Compound; Space group; Case; Functional; Remark; Result
fluorine substituting for oxygen in amorphous InGaZnO₄ generated with a cooling rate of 3 K/ps; -; per-site values, averaged; hybrid DFT (HSE06); "a learned potential made the glass; not checked against measurements; a lower hop is often missed; one hop doesn't show how mobile it is"; minimum Ea for a single F hop (q = +1) 1.63 eV
homogeneous gas-phase protolytic reaction between PtF₅I and HI producing PtF₄I₂ and HF; -; -; ωB97M-V//ωB97X-D3(BJ); -; "ratio of the Eckart tunneling-corrected to the uncorrected rate constant for the highest TS at 100 °C 1; ratio of the Eckart tunneling-corrected to the uncorrected rate constant for the highest TS at 200 °C 1; ratio of the Eckart tunneling-corrected to the uncorrected rate constant for the highest TS at 300 °C 1; ratio of the Eckart tunneling-corrected to the uncorrected rate constant for the highest TS at 400 °C 1"
C vacancy (V_C) near the SiO₂/4H-SiC(11̄00) interface; -; 0.2 Å into 4H-SiC from interface 1, site bonded to 1 O + 3 Si; TASK; "one site in one model; shallow levels aren't counted; the defect moves or rebonds away from this site; its rebonding leaves an atom further out short of a bond"; "favored charge state with the Fermi energy at the 4H-SiC VBM 1 e; thermodynamically stable charge state with the Fermi level at the 4H-SiC CBM 0.00 e"
the reaction HCOOH* → CHOH* + O* on Ru(10-15) precovered with 2.4 Me-amd per nm²; -; 1.69 nm² cell, Me-amd: N,N'-dimethylacetamidinate; optB88-vdW//rev-vdW-DF2; "the same calculation in rev-vdW-DF2 missed its lab check on clean surfaces' barriers; the clean surface was searched harder than the layer; the clean surface's cell may differ in width"; difference in gas-referenced transition-state energy between the covered and clean surfaces (covered − clean) 0.38 eV
one Zr atom on free-standing monolayer h-BN with a 21.8° tilt boundary of pentagons and heptagons, with N-N bonds; -; -; HSE06+rVV10 on r²SCAN+rVV10 geometries; "not checked against measurements; the highest hop lies on one face, not in the crossing; assumes that the spin changes freely"; through-sheet diffusion barrier from the deepest site 3.52 eV
GaN (gallium mononitride); -; In–vacancy defect pair (In(Ga)–V(Ga)), charge -1, spin 1, about Cs symmetry, nucleus: Ga with 4 N at 1.85 to 1.98 Å, 3.3 Å from the atom with the most spin, mean of 2 alike; DD-PBE0 on HSE06 geometries; the isotropic part lacks core polarization; "Fermi contact term for ⁶⁹Ga -8.28 MHz; Ga-69 dipolar hyperfine constant A_dip (A∥ = A_iso + 2A_dip) 0.42 MHz"
β-trisilicon tetranitride; -; Ge–H defect pair (Ge(Si)–Hᵢ), net magnetization 1 μB (q = 0), 0 μB (q = -1); DD-r²SCAN; "it has rearranged away from the named sites; one charge is never the lowest (negative U); from an extrapolated curve; such barriers missed their lab check, and real ones can be far lower"; classical hole capture barrier at charge -1 from the configuration coordinate diagram 1.24 eV
polar orthorhombic ZrO₂ (space group Pca2₁); -; (101)-oriented film at +1% biaxial strain, lowest unconstrained polarization-switching path found for 32 formula units; DFT (PBEsol); "not checked against measurements; its saddle is one of uniform reversal"; barrier height for polarization switching 36.4 meV per formula unit
clean Si(100)-p(2×2) buckled-dimer surface after addition of 16.9 F atoms per nm²; -; recoil ejection of F from the surface, outward normal impulse on an outermost fluorine atom bound to 1 surface silicon atom, 1.18 nm² simulation cell at 0 K; r²SCAN molecular dynamics; "not checked against measurements; may be off, as the trajectory didn't conserve energy well"; estimated asymptotic outward kinetic energy of F₃Si for an initial recoil energy of 4.419 eV 0.06 eV
gaseous Zr(CH3CH(CH3)O)F3; -; -; ωB97X-D3(BJ); -; electric dipole moment 3.45 D
As DB [one Al, one Ga, one In back-bonded] near the Al₂O₃/As-terminated In₀.₅Ga₀.₅As(001) interface; -; 1.1 Å into the In0.5Ga0.5As from interface 1, the upper As-terminated (001) face of In0.5Ga0.5As against Al2O3, total charge 0, reaction: among the atoms of As-H + HF, a step that breaks As-H, Al-O and F-H and forms As-As, O-Al, O-Al, Al-O, Al-O and H-H; RPBE + transition-state theory with a kT/h prefactor; "one path at one site in one model; a more direct path may be much lower; an end point may not be fully relaxed; may include a change elsewhere in the stack; no saddle lies above both ends; not checked against measurements"; "log10 kr (s⁻¹, ZPE-corrected, T = 125 °C) -6.8; log10 kr (s⁻¹, ZPE-corrected, T = 400 °C) 1.5"
HfZrO4; Pc; S on O's site, on the O site with 2 Hf + 1 Zr neighbours at a mean 2.11 Å, net spin 1 μB at charge +1 and 0 μB at charge 0; DFT (r2SCAN); one charge is never the lowest (negative U); "mass-weighted atomic displacement between the relaxed +1 and 0 charge states 2.53 amu^½ Å; largest atomic displacement between the +1 and 0 charge states 0.21 angstrom"